Calculated properties

## Zr12AgAl3 [No. 123]
r²SCAN results
free-carrier plasma energy without interband screening: 3.02 eV
ħω of the lowest plasmon: 15.90 eV
−Re(ε)/Im(ε) at a wavelength of 633 nm: 0.18
solar absorptance α_s (opaque): 37 %
T_lum (film thickness 10 nm): 21 %
hyperbolic bandwidth: 0.00 eV

## silicon monotelluride [No. 36]
r2SCAN+rVV10 results
stiffness matrix element C44: 9.9 GPa
stiffness matrix element C55: 9.3 GPa
stiffness matrix element C66: 25.4 GPa